Relaxed structures from a DFT study of the reaction O-VO(OiPr)2* + H2O → O-VO(OH)(OiPr)* + iPrOH (co-reactant's ligand exchange; following O-H* + VO(OiPr)3 → O-VO(OiPr)2* + iPrOH; the grafted V is bonded to one O of the surface) on α-cristobalite SiO2(101) with 4.9 single silanols per nm²

They can include metastable forms and reference structures, such as a clean host or a free molecule. Learned potentials proposed many of the starting structures, and made any amorphous part.

A slab (C3H23O67Si32V), relaxed in r2SCAN+rVV10 with the first 40 atoms held:
126
Lattice="12.8567 0 0 -2.0524 12.6918 0 0 0 25" pbc="T T F"
H 7.08 2.814 6
H 3.353 5.987 6
H -0.375 9.16 6
H 8.755 12.333 6
H 1.73 0.184 6.474
H 10.859 3.357 6.474
H 7.132 6.53 6.474
H 3.405 9.703 6.474
O 5.86 1.102 7.332
O 2.133 4.275 7.332
O 11.262 7.448 7.332
O 7.535 10.621 7.332
Si 6.589 2.542 7.355
Si 2.862 5.715 7.355
Si -0.866 8.888 7.355
Si 8.264 12.061 7.355
Si 2.254 0.295 7.843
O 9.267 0.518 7.774
Si 11.383 3.467 7.843
O 5.539 3.691 7.774
Si 7.656 6.64 7.843
O 1.812 6.864 7.774
Si 3.929 9.813 7.843
O 10.941 10.037 7.774
O 0 2.816 7.898
O 9.129 5.989 7.898
O 5.402 9.162 7.898
O 1.675 12.335 7.898
Si 5.232 0.017 8.345
O 2.383 1.84 8.29
Si 1.505 3.19 8.345
O 11.512 5.013 8.29
Si 10.634 6.363 8.345
O 7.785 8.186 8.29
Si 6.907 9.536 8.345
O 4.058 11.358 8.29
O 7.806 2.577 8.414
O 4.078 5.75 8.414
O 0.351 8.923 8.414
O 9.481 12.096 8.414
Si 9.109 1.721 8.849
Si 1.644 8.062 8.845
Si 10.774 11.238 8.842
O 10.409 2.678 8.863
Si 5.378 4.895 8.859
O 6.683 5.846 8.863
O 2.952 9.014 8.868
O -0.772 12.185 8.867
O 5.279 0.635 9.84
O 1.557 3.819 9.829
O 10.67 7.004 9.824
O 6.937 10.141 9.844
O 8.945 1.143 10.347
O 1.394 7.459 10.321
O 10.503 10.663 10.323
O 5.189 4.361 10.374
O 0.171 2.074 11.207
O 9.27 5.291 11.22
O 1.845 11.6 11.223
Si 4.661 0.336 11.299
Si 0.923 3.506 11.275
Si 10.038 6.714 11.275
O 5.571 8.426 11.286
Si 6.345 9.847 11.315
O -0.126 4.674 11.646
O 3.632 1.514 11.691
O 9.011 7.894 11.659
O 5.318 11.035 11.707
Si 1.933 7.607 11.834
O -0.298 10.133 11.845
Si 11.094 10.81 11.816
Si 9.463 1.342 11.869
Si 5.691 4.518 11.91
O 3.411 6.98 11.953
O 10.934 0.718 12.089
O 7.174 3.91 12.082
O -1.595 12.357 12.25
Si 12.489 1.05 12.349
O 9.564 2.9 12.272
O 2.065 9.163 12.254
Si 1.208 10.529 12.255
O 5.826 0.325 12.425
O 2.081 3.508 12.403
Si 8.717 4.273 12.359
O 5.769 6.06 12.397
O 11.217 6.709 12.381
Si 4.904 7.428 12.379
O 7.518 9.865 12.426
O 8.42 0.559 12.818
Si 3.41 2.675 12.802
O 4.683 3.668 12.846
Si -0.346 5.824 12.764
O 0.941 6.805 12.829
Si 8.852 9.028 12.81
O 10.116 10.037 12.837
Si 5.133 12.217 12.792
O 1.222 11.198 13.727
O -0.151 1.737 13.813
O 8.877 4.966 13.823
O 4.947 8.194 13.812
H 0.739 1.668 14.182
H 9.773 5.019 14.178
O -0.686 5.14 14.201
O 3.069 2.04 14.257
H -0.378 4.236 14.334
H 4.134 8.373 14.305
O 8.763 8.373 14.285
O 4.967 11.604 14.295
H 8.342 7.512 14.364
H 5.085 10.652 14.394
H -0.852 9.007 14.641
H 3.693 1.443 14.688
H 0.565 8.13 15.278
O 2.829 9.617 15.262
V 1.857 10.879 15.353
C -0.427 8.514 15.52
H 3.665 12.294 15.537
H -1.067 7.667 15.768
O 2.733 12.345 15.827
H 10.713 10.574 16.157
O 0.498 10.587 16.384
C -0.374 9.479 16.69
C 11.125 10.061 17.027
H 10.44 9.258 17.302
H 0.061 8.985 17.566
H -1.66 10.765 17.856

A slab (C3H23O67Si32V), relaxed in r2SCAN+rVV10 with the first 40 atoms held:
126
Lattice="12.8567 0 0 -2.0524 12.6918 0 0 0 25" pbc="T T F"
H 7.08 2.814 6
H 3.353 5.987 6
H -0.375 9.16 6
H 8.755 12.333 6
H 1.73 0.184 6.474
H 10.859 3.357 6.474
H 7.132 6.53 6.474
H 3.405 9.703 6.474
O 5.86 1.102 7.332
O 2.133 4.275 7.332
O 11.262 7.448 7.332
O 7.535 10.621 7.332
Si 6.589 2.542 7.355
Si 2.862 5.715 7.355
Si -0.866 8.888 7.355
Si 8.264 12.061 7.355
Si 2.254 0.295 7.843
O 9.267 0.518 7.774
Si 11.383 3.467 7.843
O 5.539 3.691 7.774
Si 7.656 6.64 7.843
O 1.812 6.864 7.774
Si 3.929 9.813 7.843
O 10.941 10.037 7.774
O 0 2.816 7.898
O 9.129 5.989 7.898
O 5.402 9.162 7.898
O 1.675 12.335 7.898
Si 5.232 0.017 8.345
O 2.383 1.84 8.29
Si 1.505 3.19 8.345
O 11.512 5.013 8.29
Si 10.634 6.363 8.345
O 7.785 8.186 8.29
Si 6.907 9.536 8.345
O 4.058 11.358 8.29
O 7.806 2.577 8.414
O 4.078 5.75 8.414
O 0.351 8.923 8.414
O 9.481 12.096 8.414
Si 10.772 11.237 8.845
Si 9.109 1.721 8.85
O 10.409 2.678 8.863
Si 5.378 4.892 8.853
O 6.681 5.847 8.864
Si 1.649 8.064 8.853
O 2.952 9.02 8.865
O -0.773 12.183 8.868
O 5.261 0.644 9.835
O 1.538 3.814 9.832
O 10.685 7.008 9.82
O 6.916 10.171 9.831
O 10.486 10.656 10.322
O 8.944 1.152 10.352
O 5.194 4.317 10.352
O 1.458 7.486 10.351
O 0.15 2.091 11.245
O 9.258 5.293 11.192
O 1.788 11.635 11.214
Si 4.621 0.365 11.289
Si 0.904 3.525 11.283
Si 10.026 6.717 11.255
O 5.521 8.47 11.25
Si 6.296 9.891 11.292
O -0.136 4.708 11.645
O 8.984 7.895 11.608
O 3.604 1.556 11.676
O 5.277 11.075 11.701
Si 11.053 10.797 11.826
Si 9.444 1.351 11.88
Si 5.697 4.504 11.881
Si 1.949 7.664 11.885
O -0.335 10.132 11.867
O 10.91 0.723 12.119
O 7.18 3.899 12.088
O 3.427 7.063 12.095
O 9.568 2.912 12.279
Si 8.721 4.282 12.345
O 5.805 6.062 12.287
O 2.039 9.225 12.297
Si 1.161 10.577 12.267
O -1.643 12.344 12.26
O 5.783 0.351 12.415
Si 12.467 1.052 12.375
O 2.067 3.549 12.404
O 11.183 6.727 12.385
Si 4.967 7.44 12.381
O 7.481 9.898 12.394
O 8.381 0.59 12.824
Si 3.395 2.709 12.8
O 4.677 3.695 12.836
Si -0.359 5.862 12.76
O 0.916 6.853 12.833
Si 8.782 9.016 12.76
O 10.068 9.999 12.834
Si 5.09 12.249 12.8
O 1.145 11.299 13.712
O -0.159 1.717 13.844
O 8.921 5.012 13.795
O 5.124 8.124 13.845
H 0.742 1.668 14.193
H 9.813 4.951 14.162
O -0.713 5.182 14.199
H 8.699 7.351 14.24
H 6.013 8.162 14.219
O 8.48 8.289 14.183
O 3.057 2.083 14.254
O 4.948 11.672 14.313
H -0.324 4.321 14.383
H 4.629 10.77 14.444
H 3.698 1.52 14.721
H -1.236 9.376 15.025
H 0.371 8.613 15.116
V 1.756 11.251 15.375
H 5.582 0.061 15.497
O 2.787 10.058 15.491
O 4.628 0.122 15.676
C -0.528 8.865 15.682
H -0.982 7.93 16.016
O 0.405 10.968 16.431
C -0.193 9.734 16.882
H 10.719 10.628 17.073
H 0.553 9.234 17.509
C -1.414 10.103 17.699
H 10.971 9.198 18.085
H -1.144 10.743 18.538

A slab (C3H23O67Si32V), relaxed in r2SCAN+rVV10 with the first 40 atoms held:
126
Lattice="12.8567 0 0 -2.0524 12.6918 0 0 0 25" pbc="T T F"
H 7.08 2.814 6
H 3.353 5.987 6
H -0.375 9.16 6
H 8.755 12.333 6
H 1.73 0.184 6.474
H 10.859 3.357 6.474
H 7.132 6.53 6.474
H 3.405 9.703 6.474
O 5.86 1.102 7.332
O 2.133 4.275 7.332
O 11.262 7.448 7.332
O 7.535 10.621 7.332
Si 6.589 2.542 7.355
Si 2.862 5.715 7.355
Si -0.866 8.888 7.355
Si 8.264 12.061 7.355
Si 2.254 0.294 7.843
O 9.266 0.518 7.774
Si 11.383 3.467 7.843
O 5.539 3.691 7.774
Si 7.656 6.64 7.843
O 1.812 6.864 7.774
Si 3.929 9.813 7.843
O 10.942 10.037 7.774
O 0 2.816 7.898
O 9.129 5.989 7.898
O 5.402 9.162 7.898
O 1.675 12.335 7.898
Si 5.232 0.017 8.345
O 2.383 1.84 8.29
Si 1.505 3.19 8.345
O 11.512 5.013 8.29
Si 10.634 6.363 8.345
O 7.785 8.186 8.29
Si 6.907 9.536 8.345
O 4.058 11.358 8.29
O 7.806 2.577 8.414
O 4.078 5.75 8.414
O 0.351 8.923 8.414
O 9.48 12.096 8.414
Si 10.771 11.236 8.845
Si 9.109 1.721 8.85
O 10.408 2.678 8.863
Si 5.379 4.892 8.853
O 6.68 5.848 8.863
Si 1.65 8.064 8.855
O 2.952 9.02 8.865
O -0.774 12.183 8.868
O 5.262 0.644 9.836
O 1.536 3.818 9.831
O 10.684 7.013 9.817
O 6.914 10.173 9.831
O 10.483 10.654 10.322
O 8.949 1.149 10.352
O 5.199 4.314 10.352
O 1.46 7.487 10.353
O 9.251 5.305 11.189
O 1.784 11.645 11.223
Si 4.621 0.372 11.291
O 0.151 2.099 11.25
Si 0.905 3.533 11.284
Si 10.022 6.727 11.252
O 5.518 8.483 11.262
Si 6.297 9.902 11.295
O -0.134 4.719 11.646
O 8.984 7.908 11.606
O 3.608 1.568 11.672
O 5.282 11.09 11.702
Si 11.053 10.798 11.825
Si 9.451 1.36 11.878
Si 5.702 4.508 11.88
Si 1.95 7.669 11.888
O -0.335 10.132 11.862
O 10.914 0.729 12.125
O 7.183 3.904 12.096
O 3.427 7.068 12.103
O 9.576 2.923 12.262
Si 8.725 4.29 12.343
O 5.808 6.069 12.275
O 2.04 9.232 12.297
Si 1.157 10.58 12.269
O -1.638 12.347 12.251
O 5.782 0.358 12.417
Si 12.473 1.055 12.378
O 2.07 3.561 12.403
O 11.181 6.736 12.381
Si 4.968 7.444 12.387
O 7.483 9.912 12.394
O 8.382 0.609 12.823
Si 3.396 2.72 12.799
O 4.679 3.705 12.838
Si -0.362 5.873 12.758
O 0.914 6.863 12.837
Si 8.782 9.026 12.76
O 10.071 10.005 12.838
Si 5.096 12.265 12.801
O 1.129 11.294 13.72
O 8.935 5.014 13.793
O -0.147 1.709 13.85
O 5.126 8.112 13.857
H 9.834 4.965 14.148
H 0.757 1.668 14.191
O -0.728 5.199 14.198
H 8.699 7.363 14.246
H 6.019 8.18 14.216
O 8.473 8.299 14.182
O 3.058 2.09 14.25
O 4.967 11.7 14.319
H -0.31 4.359 14.412
H 4.592 10.822 14.473
H 3.706 1.532 14.716
H 0.276 8.649 15.202
H -1.308 9.46 15.238
H 5.607 0.11 15.431
V 1.783 11.29 15.364
O 2.827 10.108 15.478
O 4.653 0.17 15.617
C -0.563 8.936 15.841
H -1.015 8.02 16.227
O 0.469 11.027 16.468
C -0.101 9.81 16.992
H 10.844 10.722 17.357
H 0.694 9.304 17.553
C -1.229 10.211 17.919
H 11.197 9.324 18.385
H -0.867 10.877 18.702

A slab (C3H23O67Si32V), relaxed in r2SCAN+rVV10 with the first 40 atoms held:
126
Lattice="12.8567 0 0 -2.0524 12.6918 0 0 0 25" pbc="T T F"
H 7.08 2.814 6
H 3.353 5.987 6
H -0.375 9.16 6
H 8.755 12.333 6
H 1.73 0.184 6.474
H 10.859 3.357 6.474
H 7.132 6.53 6.474
H 3.405 9.703 6.474
O 5.86 1.102 7.332
O 2.133 4.275 7.332
O 11.262 7.448 7.332
O 7.535 10.621 7.332
Si 6.589 2.542 7.355
Si 2.862 5.715 7.355
Si -0.866 8.888 7.355
Si 8.264 12.061 7.355
Si 2.254 0.294 7.843
O 9.266 0.518 7.774
Si 11.383 3.467 7.843
O 5.539 3.691 7.774
Si 7.656 6.64 7.843
O 1.812 6.864 7.774
Si 3.929 9.813 7.843
O 10.942 10.037 7.774
O 0 2.816 7.898
O 9.129 5.989 7.898
O 5.402 9.162 7.898
O 1.675 12.335 7.898
Si 5.232 0.017 8.345
O 2.383 1.84 8.29
Si 1.505 3.19 8.345
O 11.512 5.013 8.29
Si 10.634 6.363 8.345
O 7.785 8.186 8.29
Si 6.907 9.536 8.345
O 4.058 11.358 8.29
O 7.806 2.577 8.414
O 4.078 5.75 8.414
O 0.351 8.923 8.414
O 9.48 12.096 8.414
Si 9.11 1.722 8.846
O 10.409 2.68 8.861
Si 5.378 4.892 8.852
O 6.678 5.849 8.864
Si 1.648 8.064 8.85
O 2.953 9.017 8.867
Si 10.774 11.238 8.851
O -0.773 12.185 8.866
O 5.26 0.615 9.849
O 1.548 3.833 9.821
O 10.683 7.016 9.816
O 6.894 10.163 9.835
O 8.948 1.152 10.342
O 5.194 4.312 10.349
O 1.433 7.483 10.344
O 10.524 10.673 10.344
O 0.179 2.081 11.212
O 9.203 5.342 11.181
Si 10.007 6.744 11.248
Si 4.638 0.363 11.318
Si 0.902 3.529 11.261
O 5.481 8.531 11.327
Si 6.277 9.948 11.31
O 1.792 11.638 11.301
O -0.169 4.689 11.606
O 8.994 7.945 11.596
O 3.615 1.57 11.659
O 5.29 11.158 11.701
Si 9.453 1.39 11.862
Si 5.694 4.509 11.878
Si 1.919 7.632 11.878
Si 11.061 10.82 11.863
O -0.326 10.164 11.961
O 10.918 0.756 12.1
O 7.171 3.904 12.101
O 3.401 7.025 12.067
O 9.594 2.961 12.219
Si 8.713 4.306 12.332
O 5.802 6.078 12.257
O 2.029 9.184 12.324
Si 1.185 10.568 12.349
O -1.643 12.368 12.301
Si 12.47 1.081 12.365
O 2.064 3.58 12.381
O 11.165 6.714 12.379
Si 4.928 7.427 12.373
O 7.476 9.942 12.392
O 5.781 0.378 12.458
Si -0.387 5.826 12.737
O 8.387 0.672 12.816
Si 3.384 2.726 12.77
O 4.659 3.719 12.837
O 0.896 6.807 12.821
Si 8.767 9.05 12.759
O 10.056 10.026 12.852
Si 5.115 12.307 12.85
O -0.167 1.804 13.812
O 8.924 5.019 13.787
O 1.284 11.192 13.843
O 5.006 8.026 13.896
H 0.725 1.741 14.181
O 3.01 2.08 14.216
H 9.815 4.945 14.156
O -0.735 5.109 14.16
H 8.681 7.378 14.242
H 5.886 8.22 14.244
O 8.421 8.304 14.162
H -0.434 4.198 14.269
O 5.114 11.749 14.346
H 3.55 1.362 14.56
H 4.491 11.083 14.694
H 3.799 9.084 14.781
H 11.288 7.717 15.032
O 3.465 9.851 15.292
V 1.739 10.31 15.348
O 0.73 8.921 15.543
H 10.985 9.403 15.478
C 11.273 8.425 15.863
H 0.264 6.404 16.226
C -0.223 8.474 16.527
H 10.519 8.103 16.583
O 1.533 11.291 16.562
C 0.245 7.129 17.041
H -0.221 9.216 17.334
H 1.242 7.206 17.475
H -0.442 6.771 17.81
